Computed values

r2SCAN+rVV10 gives P41212 SiO2(101) on P63/mmc Co(0001) (remark: an idealized interface; this method failed its lab check) a reciprocal of the frozen-ion interface capacitance per unit area of -2.0 m²/F and a clamped-ion EOT penalty of -0.7 Å.
r2SCAN+rVV10 gives cubic LaAlO3 (110) (distorted by relaxation)/Cu (111) (remark: an idealized interface; this method failed its lab check) a reciprocal of the frozen-ion interface capacitance per unit area of 0.0 m²/F and a clamped-ion EOT penalty of 0.0 Å.
r2SCAN+rVV10 predicts that ZrSiO4 (110)/Nb (110) (remark: an idealized interface; this method failed its lab check) has a reciprocal of the frozen-ion interface capacitance per unit area of -2.5 m²/F and a clamped-ion EOT penalty of -0.9 Å.
r2SCAN+rVV10 gives SrHfO3 (101)/Ru (10-10) (remark: an idealized interface; this method failed its lab check) a reciprocal of the frozen-ion interface capacitance per unit area of -0.6 m²/F and a clamped-ion EOT penalty of -0.2 Å.
r2SCAN+rVV10 predicts that Si2CN4 (100)/Rh (111) (remark: an idealized interface; this method failed its lab check) has a reciprocal of the frozen-ion interface capacitance per unit area of -3.0 m²/F and a clamped-ion EOT penalty of -1.0 Å.
r2SCAN+rVV10 gives trigonal La2O3 (0001)/NiSi (001) (remark: an idealized interface; this method failed its lab check) a reciprocal of the frozen-ion interface capacitance per unit area of -0.8 m²/F and a clamped-ion EOT penalty of -0.3 Å.
r2SCAN+rVV10 gives Pm-3m LaAlO3(110), distorted by relaxation, on P42/mnm IrO2(100) (remark: an idealized interface; this method failed its lab check) a reciprocal of the frozen-ion interface capacitance per unit area of 1.8 m²/F and a clamped-ion EOT penalty of 0.6 Å.
r2SCAN+rVV10 predicts that SrF2 (111)/WN (10-10) (remark: an idealized interface; this method failed its lab check) has a reciprocal of the frozen-ion interface capacitance per unit area of 2.5 m²/F and a clamped-ion EOT penalty of 0.9 Å.
r2SCAN+rVV10 predicts that F-43m BN(110) on Fm-3m Rh(110) (remark: an idealized interface; this method failed its lab check) has a reciprocal of the frozen-ion interface capacitance per unit area of -1.9 m²/F and a clamped-ion EOT penalty of -0.7 Å.
r2SCAN+rVV10 predicts that trigonal La2O3 (0001)/bcc W (111) (remark: an idealized interface; this method failed its lab check) has a reciprocal of the frozen-ion interface capacitance per unit area of -0.9 m²/F and a clamped-ion EOT penalty of -0.3 Å.
r2SCAN+rVV10 gives LaOF (001)/TiAl (110) (remark: an idealized interface; this method failed its lab check) a reciprocal of the frozen-ion interface capacitance per unit area of -0.7 m²/F and a clamped-ion EOT penalty of -0.3 Å.
r2SCAN+rVV10 gives cubic ZrO2 (111) (distorted by relaxation)/WN (0001) (remark: an idealized interface; this method failed its lab check) a reciprocal of the frozen-ion interface capacitance per unit area of -1.6 m²/F and a clamped-ion EOT penalty of -0.5 Å.
r2SCAN+rVV10 predicts that monoclinic Al2O3 (100)/Cu (100) (remark: an idealized interface; this method failed its lab check) has a reciprocal of the frozen-ion interface capacitance per unit area of 0.6 m²/F and a clamped-ion EOT penalty of 0.2 Å.
r2SCAN+rVV10 gives SiO2 (001) (I-42d)/tetragonal MoO2 (001) (remark: an idealized interface; this method failed its lab check) a reciprocal of the frozen-ion interface capacitance per unit area of -1.5 m²/F and a clamped-ion EOT penalty of -0.5 Å.
r2SCAN+rVV10 gives TeO2 (101)/Pd (110) (remark: an idealized interface; this method failed its lab check) a reciprocal of the frozen-ion interface capacitance per unit area of -1.8 m²/F and a clamped-ion EOT penalty of -0.6 Å.
r2SCAN+rVV10 predicts that BaF2 (111)/Ir (110) (remark: an idealized interface; this method failed its lab check) has a reciprocal of the frozen-ion interface capacitance per unit area of -1.2 m²/F and a clamped-ion EOT penalty of -0.4 Å.
r2SCAN+rVV10 gives P21 HfZrO4(102) on P63/mmc Ti(0001), which rearranged (remark: an idealized interface; this method failed its lab check) a reciprocal of the frozen-ion interface capacitance per unit area of -3.5 m²/F and a clamped-ion EOT penalty of -1.2 Å.
r2SCAN+rVV10 predicts that Pnma CaZrO3(010) on Fm-3m Al(100) (remark: carriers leaked into the film; an idealized interface; this method failed its lab check) has a reciprocal of the frozen-ion interface capacitance per unit area of -2.0 m²/F and a clamped-ion EOT penalty of -0.7 Å.
r2SCAN+rVV10 predicts that ferroelectric orthorhombic ZrO2 (110)/NiAl (110) (remark: an idealized interface; this method failed its lab check) has a reciprocal of the frozen-ion interface capacitance per unit area of -0.3 m²/F and a clamped-ion EOT penalty of -0.1 Å.
r2SCAN+rVV10 gives ferroelectric orthorhombic ZrO2 (110)/Ag (110) (remark: an idealized interface; this method failed its lab check) a reciprocal of the frozen-ion interface capacitance per unit area of 1.5 m²/F and a clamped-ion EOT penalty of 0.5 Å.
r2SCAN+rVV10 gives F-43m BN(110) on monolayer ZrS2 (remark: an idealized interface; this method failed its lab check) a reciprocal of the frozen-ion interface capacitance per unit area of 11.1 m²/F and a clamped-ion EOT penalty of 3.8 Å.
r2SCAN+rVV10 gives Si2CN4 (100)/Ru (0001) (remark: an idealized interface; this method failed its lab check) a reciprocal of the frozen-ion interface capacitance per unit area of -2.7 m²/F and a clamped-ion EOT penalty of -0.9 Å.
r2SCAN+rVV10 gives tetragonal HfO2 (101)/hexagonal Co (0001) (remark: an idealized interface; this method failed its lab check) a reciprocal of the frozen-ion interface capacitance per unit area of -0.6 m²/F and a clamped-ion EOT penalty of -0.2 Å.
r2SCAN+rVV10 gives trigonal SiO2 (10-10)/NiSi2 (110) (remark: an idealized interface; this method failed its lab check) a reciprocal of the frozen-ion interface capacitance per unit area of -1.7 m²/F and a clamped-ion EOT penalty of -0.6 Å.
r2SCAN+rVV10 gives hexagonal BN (0001)/NiSi2 (111) (remark: an idealized interface; this method failed its lab check) a reciprocal of the frozen-ion interface capacitance per unit area of 4.2 m²/F and a clamped-ion EOT penalty of 1.5 Å.
r2SCAN+rVV10 gives Pnma LaScO3(100) on Fm-3m Pd(110) (remark: an idealized interface; this method failed its lab check) a reciprocal of the frozen-ion interface capacitance per unit area of 0.6 m²/F and a clamped-ion EOT penalty of 0.2 Å.
r2SCAN+rVV10 predicts that HfSiO4 (110)/Ti (10-10) (remark: an idealized interface; this method failed its lab check) has a reciprocal of the frozen-ion interface capacitance per unit area of -2.9 m²/F and a clamped-ion EOT penalty of -1.0 Å.
r2SCAN+rVV10 predicts that P63mc AlN(11-20) on Fm-3m Ni(110) (remark: an idealized interface; this method failed its lab check) has a reciprocal of the frozen-ion interface capacitance per unit area of -1.3 m²/F and a clamped-ion EOT penalty of -0.5 Å.
r2SCAN+rVV10 predicts that monoclinic HfO2 (10-1)/Fe (110) (remark: an idealized interface; this method failed its lab check) has a reciprocal of the frozen-ion interface capacitance per unit area of -0.5 m²/F and a clamped-ion EOT penalty of -0.2 Å.
r2SCAN+rVV10 predicts that CaZrO3 (010)/Fe (100) (remark: an idealized interface; this method failed its lab check) has a reciprocal of the frozen-ion interface capacitance per unit area of -2.4 m²/F and a clamped-ion EOT penalty of -0.8 Å.
r2SCAN+rVV10 gives Mg(OH)2 (0001)/Fe (110) (remark: an idealized interface; this method failed its lab check) a reciprocal of the frozen-ion interface capacitance per unit area of 0.9 m²/F and a clamped-ion EOT penalty of 0.3 Å.
r2SCAN+rVV10 predicts that trigonal La2O3 (01-11) (distorted by relaxation)/FeCo (110) (remark: an idealized interface; this method failed its lab check) has a reciprocal of the frozen-ion interface capacitance per unit area of 0.8 m²/F and a clamped-ion EOT penalty of 0.3 Å.